Computed values

An O atom (bonded to 1 Ga and 2 Zn; 2.98 Å from the defect) at interstitial H (charge -1; as a hydroxyl; nearest metals Zn at 2.3 Å, Zn at 2.5 Å, Ga at 2.6 Å, Zn at 2.6 Å and Ga at 2.7 Å) in InGaZnO₄ (amorphous) was studied in LAK on r2SCAN geometries (remark: such values missed their lab check; a learned potential made the glass; metals trap two of the electrons, and in HSE06 such forms are almost never as stable as charge +1), where its ¹⁷O C_Q equals 2.90 MHz. Within PBE0-D3(BJ)/SMD//B3LYP-D4, the GeH(SiH₃)F-SiH₃ + HO₂⁻ reaction in aqueous solution (Ge–Si bond oxidation, SiGe cluster model) (stepwise oxidation mechanism, 3 additional explicit waters, etchant concentration 1 mol/L) (remark: this method missed its lab check; no saddle was found, so a constrained structure stands in for it) is found to have a G_rel of the 1st TS (forming Ge–O bond, 25 °C, zero at separated reactants) of 26.3 kJ/mol. The reaction Si-O + HF → Si-F + H-O of one molecule with one Si-O bond in amorphous phase of Hf₂Si₂O₅N₂ (for a typical Si–O bond of 1.68 Å, with 2 O and 2 N neighbors on the attacked Si and 1 Si and 2 Hf on the leaving O, whose other bonds make angles of 92° and 127° with this bond) was studied in r2SCAN on r2SCAN+rVV10 geometries (remark: not checked against measurements; a learned potential made the glass; the search is unsure in glasses with a metal), where its pre-reaction complex (PRC) formation energy from the free gas molecule and the empty glass host equals -0.24 eV. gaseous RhCp(thf) (name: (cyclopentadienyl)(tetrahydrofuran)rhodium) was studied in ωB97X-D3(BJ), where its zero point energy (ZPE) equals 5.536 eV. Na on Hf's site in monoclinic HfO2 (P21/c) (net spin 2 μB at charge +1 and 1 μB at charge 0) was studied in HISS (remark: the same atoms are lower as another defect; one vibration describes it poorly; such values missed their lab check), where its effective phonon energy at charge +1, +1/0 configuration coordinate equals 24 meV, its Huang–Rhys factor on the q = 0 potential energy surface, starting from the q = +1 structure equals 64, its effective phonon energy at charge 0, +1/0 configuration coordinate equals 23 meV and its FWHM at 0 K of the luminescence from electron capture by a centre of charge +1 equals 0.53 eV. the H-transfer step from adsorbed C₂H₂ to the Ru(10-15) surface, C₂H₂* → CHC* + H* was studied in optB88-vdW//rev-vdW-DF2 (remark: not checked against measurements), where its energy change of the surface reaction, each species adsorbed on its own equals -0.54 eV. Within r2SCAN, an O₂ molecule at an interstitial site in amorphous InGaZnO with an In:Ga:Zn ratio of 2:1:2 (site next to a void, relaxing at q = 0 to triplet O₂ with one O–Zn bond of 2.44 Å and no metal bond on the other O) (remark: a learned potential made the glass; not checked against measurements, and a related check on crystals missed; one site in one model; includes a lasting rearrangement of the glass; in a larger cell the conduction band may take its electrons) is found to have a charge-state transition level (−2/−1) under the CBM of -0.05 eV. monoclinic Al₈Mo₃ (C2/m, No. 12) (no deviation from stoichiometry, 101° between the a and c axes) was studied in PBEsol + transition-state theory with r2SCAN vibrations (remark: the same calculation in r2SCAN missed its lab check on diffusion in compounds; a lower path may exist), where its local Arrhenius slope −k_B ∂ln D/∂(1/T) at 300 °C for net-transport, non-tracer D of Al along c equals 3.15 eV, its log₁₀ of the c-axis Al diffusivity for net mass transport (not the tracer diffusivity) in cm²/s at 100 °C equals -44.6, its log₁₀ of the c-axis Al diffusivity for net mass transport (not the tracer diffusivity) in cm²/s at 300 °C equals -29.8 and its log₁₀ of the c-axis Al diffusivity for net mass transport (not the tracer diffusivity) in cm²/s at 400 °C equals -25.7. Within ωB97M-V/SMD//B3LYP-D4, splitting of SiF₃–CH₃ (a cluster mimicking low-k organosilica) at the Si–C bond by F⁻ in water (1 further explicit water, etchant at 1 mol/L, associative path) (remark: this method missed its lab check; the vibrations don't confirm a saddle; with so few waters the separated reactants lie too high, so the etchant seems too reactive) is found to have a Gibbs energy of the Si–O bond-forming transition state (TS2) at 25 °C measured from the reactants at infinite separation of -12.4 kJ/mol. The band of the umbrella of CH3 bonded to N (4 modes per cell) at the reacting site after the step Hf(NEtMe)4 → Hf(NEtMe)3* + NEtMe* on adsorbate-free Si(100) with tilted dimers in a p(2×2) arrangement (1.2 nm² surface cell) was studied in PBEsol (remark: the product may have lower forms), where its intensity-weighted average harmonic wavenumber equals 1344 1/cm. the reaction Rh(acac)(CO)2* → Rh(CO)2* + acac* on Si-terminated MnP-type RhSi(011) (axes b < a < c) (acac: acetylacetonate) was studied in RPBE//rev-vdW-DF2 (remark: this method puts whole depositions too far uphill), where its energy change of the surface reaction, each species adsorbed on its own equals -0.64 eV. gaseous ZnCl(NEtMe)⁻ (doublet, anion of: chloro(ethylmethylamido)zinc) was studied in ωB97X-D3(BJ), where its zero point energy (ZPE) equals 2.985 eV. Within LDA, tetragonal-phase ZrO₂ with space group P42/nmc (epitaxially strained to the (011) plane of the polar phase at -2% biaxial strain, in its own lowest-energy orientation) (remark: the same calculation in r2SCAN+rVV10 missed its lab check; functionals disagree widely) is found to have a tr(ε^S)/3 (static, relative) of 41.2, a zero-frequency out-of-plane permittivity, strain-clamped, with in-plane fourfold axis of 66.6, a smallest principal component of the clamped static dielectric tensor of 20.3, an intermediate principal value of the clamped static dielectric tensor of 36.7 and an ε_max^S (static, largest principal value) of 66.6. the gas-phase dissociative electron attachment e⁻ + InMe(OtBu) → In(OtBu)⁻ + CH3 was studied in PBE0-D3(BJ)//ωB97X-D3(BJ) (remark: not checked against measurements), where its E_th (thermochemical, 0 K) equals 0.45 eV. C40 TaSi₂ (P6₂22, No. 180) (J ∥ [0001] on (11-20), single crystal, Fuchs-Sondheimer-type diffuse surfaces with p = 0) was studied in r2SCAN + a Boltzmann size-effect model (remark: not checked against measurements; its bulk resistivity comes from a calculation that missed its lab check), where its 295 K resistivity of a square nanowire, 5 nm × 5 nm cross-section equals 40.9 μΩ-cm, its 295 K resistivity of a square nanowire, 10 nm × 10 nm cross-section equals 30.0 μΩ-cm and its 295 K resistivity of a square nanowire, 20 nm × 20 nm cross-section equals 25.0 μΩ-cm. gaseous V(OMe) (name: methoxovanadium) was studied in ωB97X-D3(BJ), where its zero point energy (ZPE) equals 1.113 eV, its lowest harmonic vibrational wavenumber equals 81 1/cm and its highest harmonic vibrational frequency equals 3081 1/cm.